Computed values

Calculations on a neutral Si vacancy in beta-Si3N4 (space group P63/m) (28-atom cell, Si-rich) with SevenNet-0 (machine-learned potential) yield a formation energy of 10.9 eV.

Calculations on a neutral V_Zr center in HZO (space group No. 65) (24-atom cell, chemical potentials of the pure elements) with PET-OMat-S (machine-learned potential) yield a formation energy of 16.6 eV.

With PET-OMat-S (machine-learned potential), we obtain for a neutral Ta vacancy in ilmenite-type LiTaO3 (space group R-3) (40-atom cell, from the pure elements) a formation energy of 16.2 eV.

Calculations on a neutral In_Zn center in InScZnO₄ (space group No. 160) (49-atom cell, chemical potentials of the pure elements) with rev-vdW-DF2 (remark: doubtful: it includes the strain energy of another functional's geometry) yield a formation energy of 0.9 eV.

With MACE-MPA-0+D3(BJ) (machine-learned potential), we obtain for a neutral Se_Mo center in WMoSe₄ (space group No. 59) (24-atom cell, chemical potentials of the pure elements) a formation energy of 4.0 eV.

With RPBE, we obtain for a neutral V_O center (site 4 of 4) in Hf₃ZrO₈ (space group No. 10) (24-atom cell, chemical potentials of the pure elements) (remark: doubtful: it includes the strain energy of another functional's geometry) a formation energy of 6.6 eV.

Calculations on a neutral V_O center (site 4 of 6) in Ba₂SrTi₃O₉ (space group No. 99) (30-atom cell, chemical potentials of the pure elements) with LDA (remark: doubtful: it includes the strain energy of another functional's geometry) yield a formation energy of 6.0 eV.

With SevenNet-l3i5+D3(BJ) (machine-learned potential), we obtain for a neutral Sc_In center (site 2 of 2) in YSc₃In₂N₆ (space group No. 25) (24-atom cell, chemical potentials of the pure elements) a formation energy of -4.6 eV.

With vdW-DF, we obtain for a neutral La interstitial in La2MnSb4 (space group P-4m2) (28-atom cell, from the pure elements) (remark: doubtful: it includes the strain energy of another functional's geometry) a formation energy of 1.4 eV.

With SevenNet-0 (machine-learned potential), we obtain for a neutral V_Cr center in rhombohedral chromium(III) chloride (chromium-rich, 32 atoms/cell) (remark: doubtful: it includes the strain energy of another functional's geometry) a formation energy of 4.6 eV.

Calculations on a neutral O interstitial in InAlN2 (space group R-3m) (under -0.5% of biaxial strain in the (0001) plane (on the ordered crystal's own axes), 28-atom cell, from the pure elements) with PBEsol (remark: doubtful) yield a formation energy of 0.8 eV.

With PBEsol, we obtain for a neutral V_Ti center (site 1 of 2) in WTi₃O₈ (space group No. 65) (24-atom cell, chemical potentials of the pure elements) a formation energy of 4.1 eV.